Calculated properties

r2SCAN shifted to the HSE06 gap+SOC predicts that Na4UO5 (space group I4/m) has a zero-frequency electronic refractive index of 1.81, an ε∞ of 3.26, a real part of the complex refractive index at 589 nm of 1.84, a birefringence in the long-wavelength limit of 0.073, a birefringence at a wavelength of 589 nm of 0.069 and a constringence of 30.

r2SCAN+rVV10 shifted to the HSE06 gap predicts that Cs2NpO2Se2 (space group #12) has a zero-frequency electronic refractive index of 2.24, an ε∞ of 5.01, a real part of the complex refractive index at 589 nm of 3.26, a birefringence in the long-wavelength limit of 0.506, a birefringence at a wavelength of 589 nm of 2.553 and a direct absorption onset at α = 1 μm⁻¹ of 1.87 eV.

r2SCAN+rVV10 shifted to the HSE06 gap gives C28H26N2O4Ti (space group #5) a zero-frequency electronic refractive index of 1.81, an ε∞ of 3.28, a real part of the complex refractive index at 589 nm of 1.87, a birefringence in the long-wavelength limit of 0.119, a birefringence at a wavelength of 589 nm of 0.152 and a constringence of 17.

r2SCAN shifted to the HSE06 gap gives Li2MnNpO6 (space group #146) a zero-frequency electronic refractive index of 2.42, an ε∞ of 5.88, a real part of the complex refractive index at 589 nm of 2.57, a birefringence in the long-wavelength limit of 0.041, a birefringence at a wavelength of 589 nm of 0.045 and a constringence of 13.

r2SCAN+rVV10 shifted to the HSE06 gap predicts that K2UNpS6 (space group #14) has a zero-frequency electronic refractive index of 2.84, an ε∞ of 8.06, a real part of the complex refractive index at 589 nm of 2.80, a birefringence in the long-wavelength limit of 0.029, a birefringence at a wavelength of 589 nm of 0.174 and a direct absorption onset at α = 1 μm⁻¹ of 1.56 eV.

r2SCAN shifted to the HSE06 gap gives Al2Si2O7 (space group C2/m) a zero-frequency electronic refractive index of 1.66, an ε∞ of 2.77, a real part of the complex refractive index at 589 nm of 1.67, a birefringence in the long-wavelength limit of 0.037, a birefringence at a wavelength of 589 nm of 0.038 and a constringence of 87. In the lab, Al2Si2O7 (high-pressure phase) shows a refractive index of 1.757 (at 589 nm, mean index, synthesised above about 100 kbar, possible OH content).

r2SCAN+U shifted to the HSE06 gap predicts that Lu2MgCrO6 (space group P-1) has a zero-frequency electronic refractive index of 2.14, an ε∞ of 4.60, a real part of the complex refractive index at 589 nm of 2.24, a birefringence in the long-wavelength limit of 0.191, a birefringence at a wavelength of 589 nm of 0.295 and a direct absorption onset at α = 1 μm⁻¹ of 2.71 eV.

r2SCAN+rVV10 shifted to the HSE06 gap gives Cs2Hg3Cl8 (space group #12) a zero-frequency electronic refractive index of 1.75, an ε∞ of 3.06, a real part of the complex refractive index at 589 nm of 1.79, a birefringence in the long-wavelength limit of 0.169, a birefringence at a wavelength of 589 nm of 0.185 and a constringence of 28.